Simulation summary

| compound | space group | method | result |
|---|---|---|---|
| cubic GaPtGe | F-43m, No. 216 | r²SCAN+rVV10 | density of states N(E) averaged over approximately E_F ± 0.2 eV 0.315 states/eV per atom; mean Fermi velocity ⟨v_F⟩ 9.701 10⁵ m/s; Drude ħω_p (rms average over x, y and z) 7.044 eV; orientationally averaged ρλ figure of merit 10.61 10⁻¹⁶ Ω m² |
| orthorhombic Ni6ZnTi | Cmmm, No. 65 | DFT (PBEsol) | θ_D^el 452.1 K |